r2SCAN+rVV10 gives ScIrCl6 (C2) a field gradient Vzz (Ir) of -1.44 ×10²¹ V/m² and a field gradient's asymmetry (Ir) of 0.44.
r²SCAN gives MoNiAsO (Pmmn) a nearest neighbours (Mo–O) of 2.09 Å and a nearest neighbours (Ni–As) of 2.23 Å.
r2SCAN with HSE06 band edges predicts that the Sc_As defect in xenotime-type ScAsO4 (in the growth regime where the defect forms most readily) has a formation energy with Fermi level at valence band top (charge +3) of 0.17 eV.
r²SCAN gives Fe3Nb on amorphous SiO2 (remark: a learned potential made the glass) a unrelaxed work of separation of 1.570 J/m².
r2SCAN+SOC gives MnRhPdPt (Pmmm) a magnetic anisotropy constant of 2.63 MJ/m³ and a magnetic anisotropy energy of 0.95 meV per magnetic atom.
r2SCAN+rVV10 with HSE06 band edges predicts that the Mn_Mg defect in MgCd2ZnTe4 (I-4) (in the growth regime where the defect forms most readily) has a formation energy with Fermi level in mid gap of 0.05 eV.
HSE06+SOC predicts that hole-type charge carriers in Ca2Mg2CuP3 (P63/mmc) has a highest power factor over relaxation time (300 K) of 9.7 ×10¹⁰ W/(m K² s), a highest power factor over relaxation time (600 K) of 20 ×10¹⁰ W/(m K² s) and a highest power factor over relaxation time (900 K) of 30 ×10¹⁰ W/(m K² s).
r2SCAN with HSE06 band edges gives the La_Nb defect in Ba2LaNbO6 (C2/m) (in the growth regime where the defect forms most readily) (remark: further charges may be stable) a formation energy with Fermi level in mid gap of 0.97 eV.